Calculated properties

A surface Ir atom (bonded to H, O and 9 Ir; 1.2 Å below the adsorbate-free surface's top heavy atom; one of 2 alike) beside reacted SiH4 (split into SiH2 (on Ir and O) and 2 × H (on Ir)) on Ir(111)-(2×2)-O (θ = 1/4, fcc sites) (coverage 0.98 per nm²) was studied in r²SCAN+rVV10 (remark: other products may be lower), where its length of the Ir–H bond equals 1.87 Å, its length of the Ir–O bond equals 2.05 Å, its min. Ir-Ir bond distance equals 2.66 Å and its longest Ir–Ir bond equals 2.79 Å.